## PtTi$_3$N$_2$ (P6$_3$/mmc)
DFT (r2SCAN) results
real part of the relative permittivity at 633 nm: -6.1
imaginary permittivity ε″ at 633 nm: 18

## Li$_2$BaSnS$_4$ (I$\bar{4}$2m)
r2SCAN + SOC results
energy separation of the spin-split valence bands: 0.00 meV
SOC-induced conduction-band spin splitting: 0.00 meV

## ordered Ba$_{0.5}$Ca$_{0.5}$Ag$_5$ (Pmmm)
DFT (r2SCAN) results
real part of the relative permittivity at 633 nm: -13
imaginary permittivity ε″ at 633 nm: 7.1

## Pd$_8$Sb$_2$Te (C2/m)
DFT (r2SCAN) results
imaginary part of the dielectric constant due to interband transitions at 0.5 eV: 101
imaginary part of the dielectric constant due to interband transitions at 0.75 eV: 55
imaginary part of the dielectric constant due to interband transitions at 1 eV: 39
imaginary part of the dielectric constant due to interband transitions at 1.25 eV: 27
imaginary part of the dielectric constant due to interband transitions at 1.5 eV: 19
imaginary part of the dielectric constant due to interband transitions at 2 eV: 13